Computed values

[ωB97X-D3(BJ)] encounter complex of MoCl4 and NH3 en route to the oxidative-addition product MoH(NH2)Cl4 in the gas phase, total spin 1: N-H distance (bond that the reaction breaks) = 1.02 Å, N-H Mayer bond order (bond that the reaction breaks) = 0.96, Mo-N distance (bond that the reaction forms) = 2.27 Å, Mo-N Mayer bond order (bond that the reaction forms) = 0.43, Mo-H distance (bond that the reaction forms) = 2.79 Å, Mo-H Mayer bond order (bond that the reaction forms) = 0.00
[ωB97X-D3(BJ)] reactant complex of the gas-phase oxidative addition Rh(EtCp)(CO) + NH3 → RhH(EtCp)(NH2)(CO), total electron spin 0: N-H distance (bond that the reaction breaks) = 1.01 Å, N-H Mayer bond order (bond that the reaction breaks) = 0.97, Rh-N distance (bond that the reaction forms) = 2.15 Å, Rh-N Mayer bond order (bond that the reaction forms) = 0.41, Rh-H distance (bond that the reaction forms) = 2.68 Å, Rh-H Mayer bond order (bond that the reaction forms) = 0.00
[ωB97X-D3(BJ)] oxidative addition RuCl4(g) + NH3(g) → RuH(NH2)Cl4(g): N-H distance (reacting bond in the second reactant) = 1.01 Å, N-H Mayer bond order (reacting bond in the second reactant) = 1.00, Hirshfeld charge on the N in the second reactant = -0.33 e
[ωB97X-D3(BJ)] gaseous NH2F⁺, doublet, cation of: fluoroamine: N-H distance (center to ligand) = 1.030 Å, N-F distance = 1.273 Å, F-N-H angle = 116 degrees, H-N-H angle = 129 degrees
[ωB97X-D3(BJ)] gas-phase oxidative addition Pt(CH3)2(cod) + NH3 → PtH(CH3)2(NH2)(cod), cod: 1,5-cyclooctadiene (remark: the path may end in a higher isomer of the product): N-H distance (broken bond, in the product) = 3.71 Å, N-H Mayer bond order (broken bond, in the product) = 0.08, Pt-N distance (new bond in the product) = 2.13 Å, Pt-N Mayer bond order (new bond in the product) = 0.74, Pt-H distance (new bond in the product) = 1.59 Å, Pt-H Mayer bond order (new bond in the product) = 0.80
[ωB97X-D3(BJ)] TS(Co(CO)2(NO) + NH3 → CoH(NH2)(CO)2(NO), gas-phase oxidative addition), singlet-state reaction (remark: spin-contaminated): N-H distance (breaking bond) = 1.85 Å, N-H Mayer bond order (breaking bond) = 0.24, Co-N distance (forming bond) = 1.98 Å, Co-N Mayer bond order (forming bond) = 0.73, Co-H distance (forming bond) = 1.45 Å, Co-H Mayer bond order (forming bond) = 0.66
[ωB97X-D3(BJ)] oxidative addition step Ir(acac)(CO)2 (g) + NH3 (g) → IrH(acac)(NH2)(CO)2 (g), acac: acetylacetonate (remark: the path may end in a higher isomer of the product): N-H distance (broken bond, in the product) = 3.71 Å, N-H Mayer bond order (broken bond, in the product) = 0.10, Ir-N distance (new bond in the product) = 2.11 Å, Ir-N Mayer bond order (new bond in the product) = 0.66, Ir-H distance (new bond in the product) = 1.63 Å, Ir-H Mayer bond order (new bond in the product) = 0.80
[ωB97X-D3(BJ)] gaseous NH2F, name: fluoroamine: N-H distance (center to ligand) = 1.020 Å, N-F distance = 1.415 Å, F-N-H angle = 102 degrees, H-N-H angle = 106 degrees
[ωB97X-D3(BJ)] transition state of the gas-phase oxidative addition Rh(EtCp) + NH3 → RhH(EtCp)(NH2), triplet pathway: N-H distance (breaking bond) = 1.56 Å, N-H Mayer bond order (breaking bond) = 0.39, Rh-N distance (forming bond) = 2.00 Å, Rh-N Mayer bond order (forming bond) = 0.66, Rh-H distance (forming bond) = 1.60 Å, Rh-H Mayer bond order (forming bond) = 0.60
[ωB97X-D3(BJ)] transition state of the gas-phase oxidative addition Ir(acac)(CO)2 + NH3 → IrH(acac)(NH2)(CO)2, singlet path; acac: acetylacetonate: N-H distance (breaking bond) = 1.47 Å, N-H Mayer bond order (breaking bond) = 0.33, Ir-N distance (forming bond) = 2.05 Å, Ir-N Mayer bond order (forming bond) = 0.68, Ir-H distance (forming bond) = 1.64 Å, Ir-H Mayer bond order (forming bond) = 0.63
[PBE0-D3(BJ)] gaseous CH3CH(CH3)NCHCHNH: N-H distance = 1.02 Å
[ωB97X-D3(BJ)] encounter complex of W(CO)5 and NH3 en route to the oxidative-addition product WH(NH2)(CO)5 in the gas phase, total electron spin 0: N-H distance (bond that the reaction breaks) = 1.01 Å, N-H Mayer bond order (bond that the reaction breaks) = 0.97, W-N distance (bond that the reaction forms) = 2.34 Å, W-N Mayer bond order (bond that the reaction forms) = 0.40, W-H distance (bond that the reaction forms) = 2.87 Å, W-H Mayer bond order (bond that the reaction forms) = 0.00